compound, space group, case, functional, result
mitrofanovite Pt3Te4, -, -0.8% isotropic strain within the (0001) plane, LAK, density of states within about 0.2 eV of the Fermi energy 0.297 states/eV per atom
Ge2PbSn, R3m, -, revTPSS, density of states within about 0.2 eV of the Fermi energy 0.111 states/eV per atom
AuBrPSb, P3m1, pressure: 1 GPa, PBE+D3(BJ), density of states within about 0.2 eV of the Fermi energy 0.378 states/eV per atom
BP2Sc, P-3m1, +0.75% strain applied along the [0001] axis, r2SCAN, density of states within about 0.2 eV of the Fermi energy 0.438 states/eV per atom
B2 AgMg, Pm-3m, -, r2SCAN, density of states within about 0.2 eV of the Fermi energy 0.269 states/eV per atom; mean Fermi speed 13.27 10⁵ m/s
FeMn5Sn2, Amm2, +2.4% biaxial (010) strain at constant perpendicular cell length, rev-vdW-DF2, density of states within about 0.2 eV of the Fermi energy 0.967 states/eV per atom; degree of spin polarisation around E_F 8.53 %; highest spin moment of any atom 1.877 μ_B
dhcp Al, P63/mmc, "+3% biaxial strain in the (0001) plane, other dimensions held", PW91, density of states within about 0.2 eV of the Fermi energy 0.437 states/eV per atom; mean Fermi speed 12.74 10⁵ m/s
CrPtS4, P2/m, -, rev-vdW-DF2, density of states within about 0.2 eV of the Fermi energy 0.435 states/eV per atom; degree of spin polarisation around E_F 41.82 %; highest spin moment of any atom 2.493 μ_B